crystal	space group	method	result	measured
LiCaScF6	P-6	HSE06	calculated smallest direct gap 8.860 eV; hole mass (harmonic mean over directions) 5.425 m_e; shear modulus (Hill average) 42.18 GPa; Young's modulus (Hill average) 109.8 GPa; elastic constant C11 137.3 GPa; elastic constant C12 69.23 GPa	-
barium tantalum oxide (BaTa₂O₆)	P3̄1m, #162	HSE06	calculated smallest direct gap 6.071 eV	BaTa2O6 (tetragonal, P4/mbm): band gap = 3.8 eV